Computed values

p(2×2)-O/Ir(111) (0.25 ML, fcc hollow), reacted WOCl4 (split into Cl3OW (on Ir and O) and Cl (on Ir)), coverage 0.98 per nm² / r2SCAN on r2SCAN+rVV10 geometries (remark: other products may be lower) / work function with the adsorbate: 5.80 eV
second intermediate in the aqueous cleavage of the Si-O bond of SiF3-OHf(OH)3 (a cluster model of a silicate of Hf) by water (helped by H3PO4), 3 further explicit waters, etchant at 1 mol/L, associative path; at this point: adduct / ωB97M-V/SMD//B3LYP-D4 / Si-O Wiberg bond order (bond to the leaving group): 0.62 / intrinsic atomic orbital charge on the central Si: 2.01 e / intrinsic atomic orbital charge on the leaving O: -0.85 e
rhodium aluminide (RhAl) (Pm-3m), Zn impurity, rich limits set by the pure elements or spontaneous vacancies, ignoring other compounds / PBEsol on r2SCAN geometries (remark: the same calculation in r2SCAN missed its lab check; this route is in doubt) / equilibrium activation energy of diffusion by Rh vacancies, from its most stable site (Rh-rich): 9.31 eV / equilibrium activation energy of diffusion by Rh vacancies, from its most stable site (Al-rich): 3.50 eV
θ-TaN(0001)-Ta termination, clean, etch step ClF3(g) → Cl (on 3 Ta) + 3 F (each on 3 Ta) (ClF3 breaking its Cl-F bond), 0.89 nm² cell / rev-vdW-DF2//r2SCAN+rVV10 (remark: not checked against measurements; its electronic state is in doubt; the surface is metastable, as it has a lower form) / reaction energy (from the separated reactants to the product): -15.64 eV
one Pb atom on suspended single-layer 1H-MoSe2 with two vertically aligned Se vacancies, one per face, where it lands / r2SCAN+rVV10 (remark: this method missed its lab check) / distance from the sheet's mid-plane: 2.52 Å
rhombohedral dibismuth triselenide (R-3m), interstitial F atom / r2SCAN+rVV10 / distance from the F atom to its nearest neighbour, Bi (charge +1): 2.26 Å
two-HF pathway for Si–N cleavage of the silicon nitride model cluster Si(NH2)2(OH)-NH2 in water, 3 further explicit waters, etchant at 1 mol/L, its parts already together, associative path / DLPNO-CCSD(T)/CBS//B3LYP-D4 plus ωB97M-V/SMD solvation (remark: this method missed its lab check; ωB97M-V's Si-N barriers are far below those from measured etch rates) / Gibbs energy barrier at 25 °C (largest rise from the reactants or any minimum reached first): 51.9 kJ/mol / log10 of the Eyring rate per bond in s⁻¹ (25 °C, 1 mol/L of preassociated etchant): 3.7
CH3NC(CH3)NCH2 on Al-terminated NiAl(100) / rev-vdW-DF2 / zero-point energy change on adsorption: 0.08 eV / net Bader charge on the adsorbate: -1.66 e / work function change on adsorption (one adsorbate per 1.0 nm²): -0.84 eV / highest harmonic wavenumber of the adsorbate: 3061 cm-1
magnesium monoxide (MgO), C-on-O substitution, net spin 1 μB at charge +3 and 2 μB at charge +2, in a metastable form at charge +3 / DD-r2SCAN (remark: it has rearranged away from the named sites; one charge is never the lowest (negative U)) / mass-weighted displacement ΔQ between the charge states (+3/+2): 5.80 amu^½ Å / largest displacement of an atom between the charge states (+3/+2): 1.09 Å
bare RuO2(110), ordered monolayer of the phosphonic acid C4H11O3P (R-PO(OH)2 → RPO3H* + H*, R = butyl, H* on a surface anion), 2.55 molecules per nm², 1 per cell / BEEF-vdW on rev-vdW-DF2 geometries (remark: not checked against measurements; r2SCAN+rVV10's magnetism here may be an artefact) / work function of the uncoated surface: 5.78 eV
OH adsorbed on hydroxylated α-Al2O3(1-102), with 4.1 terminal OH and 4.1 bridging OH per nm², coverage 0.82 per nm², intact / HSE06-D3//r2SCAN+rVV10 (remark: not checked against measurements; a bond of the surface opens) / adsorption energy (negative if bound): -1.75 eV
orthorhombic Hf0.5Zr0.5O2 sandwiched between two TiN(111) electrodes with 5.6 extra O/nm², N on O's site (1.5 Å outside the electrode's outer plane that the polarization points towards; nearest its centre are N at 0.0 Å, Ti at 2.1 Å and Hf at 2.1 Å) in a stack / PBEsol on r2SCAN geometries (remark: atoms' shifts narrowly missed their lab check; one small model of the interface; the oxide has a head-to-head domain wall) / initial-state Ti 2p binding-energy shift caused by the defect (one atom 2.1 Å from the defect's centre): -0.13 eV / initial-state Hf 4f binding-energy shift caused by the defect (one atom 2.1 Å from the defect's centre): -0.44 eV / initial-state Ti 2p binding-energy shift caused by the defect (one atom 2.2 Å from the defect's centre): -0.02 eV / initial-state Hf 4f binding-energy shift caused by the defect (one atom 2.2 Å from the defect's centre): -0.21 eV / initial-state Ti 2p binding-energy shift caused by the defect (one atom 2.3 Å from the defect's centre): 0.00 eV / initial-state O 1s binding-energy shift caused by the defect (mean over 2 atoms 2.8 Å from the defect's centre): -0.10 eV
amorphous ternary oxide containing indium and zinc in a mole ratio of 2 to 1, O atom (bonded to 3 In and 1 Zn; 3.04 Å from the defect) at interstitial H (charge -1; as a hydroxyl; nearest metals In at 2.5 Å, Zn at 2.5 Å, In at 2.6 Å, In at 2.7 Å and In at 3.0 Å) / HSE06 on r2SCAN geometries (remark: such values missed their lab check; a learned potential made the glass; it may ionize in a larger cell; metals trap two of the electrons, and in HSE06 such forms are almost never as stable as charge +1) / quadrupole coupling C_Q of ¹⁷O: 3.62 MHz
aluminium nitride (AlN), Sc-on-Al substitution complexed with a B-on-Al substitution, charge 0, atom: B with 4 N at 1.62 to 1.72 Å, part of the defect / r2SCAN ΔSCF (remark: such values missed their lab check, which had only other elements) / core-level B 1s binding-energy shift (relative to B on Al's site at charge 0): -0.08 eV / initial-state part of the B 1s shift (relative to B on Al's site at charge 0): -0.09 eV / final-state (screening) part of the B 1s shift (relative to B on Al's site at charge 0): 0.01 eV
one Ta atom adsorbed on the Ni(111) slab with an applied equibiaxial tensile strain of 1.5% / RPBE (remark: not checked against measurements) / hopping diffusion barrier in the easiest direction: 0.121 eV
α-cristobalite SiO2(101) with 4.9 single silanols per nm², band of the C-H stretch of CH3 bonded to N (2 modes per cell) at the reacting site after the step O-HfCl3* + Me2NNH2 → O-HfCl2(NHNMe2)* + HCl (earlier: HfCl4 binds at O-H and loses Cl as HCl), 1.6 nm² cell / rev-vdW-DF2 (remark: such values missed their lab check in r2SCAN+rVV10; the product may have lower forms) / harmonic wavenumber (intensity-weighted mean): 3013 cm-1